Calculated properties

TASK gives interstitial H near the interface of Al2O3 on cation-terminated In0.5Ga0.5As(001) (4.4 Å into the amorphous Al2O3 from interface 1, the upper cation-terminated (001) face of In0.5Ga0.5As against Al2O3, bonded to 1 O at charge +1, bonded to 1 Al at charge -1) (remark: one site in one model; one charge is only metastable; the same calculation in HSE06 missed its lab check) an ε(0/-1) − E_VBM, In0.5Ga0.5As of -0.90 eV. r2SCAN+rVV10 predicts that tetragonal (P42/nmc) HfO2:Eu with Eu at a cation-site fraction of 18.8% and compensating V_O at an O-site fraction of 4.69% (no applied stress, one SQS realization with cell contents Hf26Eu6O61) (remark: this method missed its lab check; the polar phase is strongly distorted; a more distorted form of the stress-free polar phase is lower; the tetragonal cell is distorted, and is tetragonal only on average; nearer to cubic than to tetragonal) has a relative energy with respect to the ferroelectric Pca2_1 phase of -100.9 meV per formula unit. DFT-HSE06 gives Sr on Ga's site in beta-Ga2O3 (C2/m) (charge 0, spin 1/2, on the Ga site with 6 O at a mean 2.00 Å, about C1 symmetry, nucleus: O with 2 Ga at 1.90 to 2.09 Å and 1 Sr at 2.39 Å, with the most spin) (remark: a lower, rearranged state exists) a ¹⁷O isotropic hyperfine coupling constant of -86.6 MHz, an anisotropic ¹⁷O hyperfine coupling constant b (A∥ = a + 2b) of -101 MHz, a ¹⁷O nuclear quadrupole coupling e²Qq/h of -10.4 MHz, an asymmetry of the EFG tensor of 0.77, a Voronoi spin population of the atom of 0.657 electrons and a spin-up minus spin-down s occupation in the atom's PAW sphere of 0.015 electrons. r2SCAN+rVV10 on rescaled r2SCAN geometries predicts that O in an interstitial position in divanadium nitride (V2N) (P-31m, No. 162) (another low-energy configuration, substitutional O on the N sublattice with the ejected N left off-lattice, O with 6 V and 1 N neighbors and 0.17 Å from the closest N site of the perfect crystal) (remark: not checked against measurements) has a ΔE without ZPE vs. the lowest-energy r2SCAN site (O next to 6 V and 2 N) of 0.14 eV. PBEsol ΔSCF on r2SCAN+rVV10 geometries gives a surface Zn atom (bonded to 4 O; 1.3 Å below the adsorbate-free surface's top heavy atom; one of 2 alike) beside the adsorbed product of the step O-H* + InCp → O-In* + CpH on hydroxylated wurtzite ZnO(0001) with a bridging OH density of 5.6 × 10¹⁴ cm⁻² (surface coverage 0.92 nm⁻²) (remark: its lab check passed, but had no case like this; the slab has an unscreened polarization field; the slab's own field lowers the top's lines by roughly 0.2 eV against the substrate's; the product may have lower forms) a Zn 2p3/2 binding energy shift relative to the substrate peak of 0.32 eV. HSE06 + one-dimensional multiphonon theory gives La on Hf's site in HfZrO4 (Pc) (net spin 2 μB at charge +1 and 1 μB at charge 0) (remark: the same atoms are lower as another defect; the host also self-traps holes; from an extrapolated curve; such values missed their lab check badly, and real capture can be far faster) a direct multiphonon hole capture cross-section at 150 K, charge state 0 of 5.4e-15 cm². rev-vdW-DF2 predicts that CCHCHCHCCHCHC adsorbed on Rh(111) precovered with 6.0 O per nm² (1.01 nm² cell) (remark: this method missed its lab check on clean surfaces; the layer rearranges into a higher form than its reference, and a lower one may exist) has a change in adsorbate binding energy from the clean surface (positive = weakened, negative = strengthened) of 1.70 eV. HSE06-D3(BJ)//r2SCAN+rVV10 predicts that the reaction O-H* + SiH2(NEt2)2 → O-SiH2(NEt2)* + HNEt2 (first ligand exchange) on chlorinated α-Al2O3(0001), with 5.1 terminal Cl and 5.1 bridging OH per nm² (1.37 nm² cell) (remark: not checked against measurements) has a pre-reaction adsorption energy, negative when bound of -0.61 eV, a reaction energy from separated reactants to separated products of 0.26 eV, an energy change from the separated reactants to the separated products, at the energetically preferred site found of -0.52 eV, a ΔE_rxn from the separated reactants to the adsorbed products, prior to desorption of -0.10 eV and an energy required to desorb the gaseous product of 0.36 eV. DFT-PBEsol gives antipolar Pbca-ZrO2 with 6.25% of the host cations replaced by barium and 3.12% of the oxygen sites left vacant to compensate (in-plane lattice fixed to the polar phase's (111) plane at 0% biaxial strain, most stable orientation of this phase, one Zr30Ba2O62 special quasirandom structure) (remark: not checked against measurements) a min(apc, bpc, cpc) of 5.026 Å, a pseudocubic lattice parameter bpc, with apc ≤ bpc ≤ cpc of 5.144 Å and a pseudocubic long-axis length of 5.300 Å. DD-RSH-CAM gives Sc at the Zn position in zinc telluride (ZnTe) (F-43m, No. 216) (remark: this method missed its lab check on levels) a FWHM at 300 K of the luminescence from hole capture by a centre of charge 0 of 0.23 eV. RPBE gives a single Cu adatom on Co(0001) with a quarter monolayer of Cl (remark: a lower site may have been missed; the added element's arrangement is assumed) an adatom–Cl bond length (shortest) at the lowest-barrier diffusion transition state of 2.23 Å, a Δz from the clean surface's topmost atom, at the saddle point of the hop with the lowest activation energy of 0.03 Å, a Bader partial charge at the lowest-barrier hop's transition state of 0.27 e and an abs(ms) of the adatom from Hirshfeld partitioning, saddle point of the lowest-barrier hop of 0.03 Bohr magnetons. DFT-r2SCAN gives Al at the Σ5 (210)[001] symmetric tilt grain boundary in bcc W (occupying W lattice sites, 1.11 solutes per nm²) a d_min(Al-W) of 2.53 Å, a net atomic charge of the Al solute from Bader analysis of 1.72 e and an expansion normal to the boundary relative to the clean boundary of -0.01 Å. rev-vdW-DF2//r2SCAN+rVV10 gives the reaction Hf* + 4 Cl* + H2O(g) → Hf vacancy + HfCl3(OH)(g) + HCl(g) at a top Hf atom (originally bonded to 4 O and 3 Cl) on chlorinated monoclinic HfO2(-111), with 9.2 Cl per nm² (1.31 nm² cell) (remark: r2SCAN+rVV10 missed its lab check on which materials etch; includes the strain of a crowded layer; may include a rearrangement of the surface) an overall ΔE per removed atom of 1.00 eV. r2SCAN ΔSCF predicts that P at the Te position complexed with As at the Te position in zinc-blende cadmium telluride (F-43m, No. 216) (charge +2, atom: Cd with 1 P at 2.50 Å and 2 Te at 2.78 to 2.79 Å, 2.5 Å from the defect) (remark: such values missed their lab check, which had only other elements) has a Cd 3d BE shift vs. pristine crystal of 0.71 eV, an initial-state component of the cadmium 3d XPS chemical shift, referenced to the defect-free host of 0.69 eV and a screening contribution to the Cd 3d binding-energy shift with respect to the pristine crystal of 0.02 eV. LAK on r2SCAN geometries gives a Zn atom (bonded to 4 O; 3.19 Å from the defect) at an O vacancy (charge 0; the missing O was bonded to 2 In and 2 Zn; nearest metals Zn at 1.5 Å, Zn at 1.6 Å, In at 2.3 Å, In at 2.6 Å and Zn at 2.9 Å) in amorphous In-Zn oxide (In:Zn = 1:2) (remark: such values missed their lab check; a learned potential made the glass) a nuclear quadrupole coupling constant C_Q of ⁶⁷Zn of 28.1 MHz. HISS predicts that H interstitial defect in the vicinity of the orthorhombic Hf0.5Zr0.5O2(100)/a-Al2O3 interface (3.5 Å from interface 1 in a-Al2O3, bonded to 1 O for q = +1 and to 2 Al for q = -1) (remark: one site in one model; its depth differs with its charge; the same calculation in HSE06 missed its lab check) has a CTL (+1/-1) relative to the o-Hf0.5Zr0.5O2 VBM of 4.81 eV. RPBE//rev-vdW-DF2 gives the reaction AlBrI3* → AlBrI2* + I* on Al-terminated D023-ZrAl3(110) (remark: this method puts whole depositions too far uphill) an energy of reaction with all species adsorbed separately of -1.18 eV. rev-vdW-DF2 predicts that the reaction Rh(CH2CHCH2)(CO)2* → Rh(CO)2* + CH2CHCH2* on Si-terminated MnP-type RhSi(011) (axes b < a < c) precovered with 7.6 CH3 per nm² (simulation cell of 1.58 nm² in the surface plane) (remark: this method missed its lab check on clean surfaces' barriers; the saddle has no imaginary mode on a rigid slab; the layer rearranges into a higher form than its reference, and a lower one may exist; the search may have missed a lower arrangement of the layer) has a transition-state energy relative to the gas-phase reactant of -0.45 eV and an ETS(covered) − ETS(clean), both relative to the gas phase of 2.22 eV. rev-vdW-DF2 gives I-precovered Ir(111) (4.8 I per nm²) with adsorbed CH3CHI (simulation cell of 1.03 nm² in the surface plane) (remark: an adsorbed state may be short-lived) a Bader charge on the adsorbate (net) of 0.01 e, a work function change upon adsorption, ΔΦ of 0.09 eV and a highest harmonic vibrational frequency of the adsorbate of 3014 1/cm. HSE06 on r2SCAN+rVV10 geometries predicts that In-substituted polar orthorhombic ZrO2 with In on 6.25% of cation sites and 1.56% of the O sites vacant to compensate it (uniform cation-plane-crossing switching path through Pbcm (oxygen crosses), (111) film, ε_biax = +2%, one quasirandom Zr30In2O63 cell) has a computed electronic band gap (at the transition state) of 4.81 eV. r2SCAN+rVV10 predicts that initially bare Pd(111), after adsorbing 11.4 Cl per nm² (0.79 nm² cell) (remark: a rebuilt layer, which a real surface needn't reach; from a provisional projection; its electronic state is in doubt; r2SCAN+rVV10's magnetism here may be an artefact) has a mean ICOHP per Cl–Pd bond, added Cl with 2 Pd neighbours of -2.23 eV and a mean chlorine–palladium bond order (ICOBI) for added chlorine bound to 2 Pd of 0.37. RPBE gives Te at the Cu(111)/Ru(0001) coincidence interface (1 solute per 0.72 nm², 13:12 surface unit cell match, twist angle 16.1°, Ru strain -2.7% and -2.7%) (remark: not checked against measurements; an idealized interface, with no sites tried inside the Ru) a segregation energy at the most stable site, relative to a substitutional site in bulk Cu (negative = favorable segregation) of -0.52 eV. transition-state theory on r2SCAN+rVV10 gives a single Mo adatom at a square-microfacet (A-type) step on the Au(111) surface (remark: this method missed its lab check on barriers; the adatom is metastable, as it's lower once it enters or rearranges the surface) a k_edge per path for hopping along the step foot (T = 25 °C) of 27000 s⁻¹, a k_edge per path for hopping along the step foot (T = 100 °C) of 1.2e+06 s⁻¹, a k_edge per path for hopping along the step foot (T = 250 °C) of 8.3e+07 s⁻¹ and a k_edge per path for hopping along the step foot (T = 400 °C) of 8.9e+08 s⁻¹. r2SCAN+rVV10 predicts that zinc blende AlN with Mg on 4.17% of the cation sites and Ge on 4.17% of the cation sites (stress-free, one quasi-random Al44Mg2Ge2N48 cell) has a V/N_cation of 21.01 Å^3. rev-vdW-DF2 predicts that atomic C adsorbed on Al/Co-terminated CoAl(110) precovered with 6.6 AlCl per nm² (simulation cell of 0.91 nm² in the surface plane) has a Bader charge on the adsorbate (net) of -1.59 e, a work function change upon adsorption, ΔΦ of -0.07 eV and a highest harmonic vibrational frequency of the adsorbate of 871 1/cm. DD-PBE0 on HSE06 geometries gives F in an interstitial position complexed with Cd at the Ga position in wurtzite gallium nitride (charge -1, spin 1/2, about C1 symmetry, nucleus: Ga with 4 N at 1.96 to 2.02 Å and 1 F at 1.99 Å, 2.02 Å from the atom with the most spin) (remark: the isotropic part lacks core polarization) an isotropic hf interaction constant a of ⁶⁹Ga of -58.8 MHz and an axial hyperfine coupling constant b of ⁶⁹Ga (with A∥ = a + 2b) of -1.35 MHz. r2SCAN molecular dynamics predicts that the recoil ejection of Cl from the surface of initially bare Cu(100), then modified (added Cl: 7.9 per nm²) (kick along the outward normal to the Cl atom, which has 4 Cl-Cu bonds to the surface and is outermost, 1.01 nm² cell at 0 K, one trajectory after a recoil of 3.582 eV) has a normal kinetic energy of the Cl atom at 13.54 fs of 2.98 eV, a normal kinetic energy of the Cl atom at 25.32 fs of 2.26 eV, a normal kinetic energy of the Cl atom at 42.02 fs of 1.53 eV, a normal kinetic energy of the Cl atom at 62.39 fs of 1.04 eV, a normal kinetic energy of the Cl atom at 82.54 fs of 0.78 eV and a normal kinetic energy of the Cl atom at 109.22 fs of 0.59 eV. DFT-HSE06 gives Br at the O position in yttrium aluminum garnet (YAG) (μi = μi(pure element) for every species) (remark: a lower state may be missing; not checked against measurements) an E_f(q = -1, EF = E_VBM) of 14.36 eV. ωB97M-V//ωB97X-D3(BJ) predicts that the gas-phase ligand-exchange reaction BBr3 + SiH2I2 → BBr2I + SiH2BrI (remark: not checked against measurements) has a 298 K activation enthalpy for the singlet channel measured from the separated-reactant asymptote of 111.3 kJ/mol. rev-vdW-DF2 predicts that Cu(CF2C(O)CHC(CF3)O)(cod) adsorbed on Al/Cu-terminated η2-CuAl(001) (axes b < c < a) (cod: 1,5-cyclooctadiene) has a shortest Cu_ads–Cu_surf distance of 2.75 Å, a shortest O-Al distance (adsorbate O, surface Al) of 1.81 Å, a shortest C-Al distance (adsorbate C, surface Al) of 2.12 Å, a longest carbon-carbon bond length in the adsorbate of 1.54 Å, a maximum Cu–C bond distance in the adsorbate of 2.09 Å and a maximum Cu–O bond distance in the adsorbate of 2.07 Å. B3LYP-D4/C-PCM with no outer waters gives [TiF(OH)3(H2O)2]- (solvent: water) (spin doublet, distorted octahedral coordination) a highest ν_harm of 3842 1/cm. rev-vdW-DF2 on r2SCAN+rVV10 geometries predicts that one NH3 molecule in amorphous-phase TiSi2O6 (at one cell's bottleneck, in a ring of 1 Ti, 5 Si and 6 O atoms, centred 1.66 Å from the nearest atom of the undisturbed glass, closest contact H to O 1.76 Å) (remark: not checked against measurements; a learned potential made the glass; one of the path's saddles is unconfirmed, so the barrier may be too low; a lower path may be missing) has a bottleneck energy of the easiest permeation path through the glass, relative to the permeant in vacuum of 0.35 eV and an Ea for diffusion (highest transition state on the easiest route through the glass vs. the most stable site) of 1.36 eV.